DFT results

Ti3V3Ir2 in R32 | OFR2 | D(E) averaged from about 0.2 eV below to about 0.2 eV above EF 0.881 states/eV per atom
Si2H4O2SSe in Pc, at 2 GPa | DD-RSH-CAM | calculated lowest direct bandgap 5.657 eV
CSe2 in Pa-3 | rev-vdW-DF2 | formation energy from the elements 1.48 eV per atom
FeIr4Ni2Pd in Pm | AM05 | D(E) averaged from about 0.2 eV below to about 0.2 eV above EF 1.461 states/eV per atom | spin polarisation in the vicinity of the Fermi level -5.44 % | maximum local spin moment 2.595 μ_B
C3H5Br5NNb in Pna21 | rVV10 | formation energy from the elements -0.57 eV per atom
Cs2NiF4 in I4/mmm | WC (remark: doubtful: it includes the strain energy of another functional's geometry) | formation energy from the elements -2.30 eV per atom
LaAgOSe in P4/nmm | LDA | volume per atom 18.6 Å³ per atom
RhNi4 in I4/mmm | HSE06 | calculated VBM–CBM gap 0.00 eV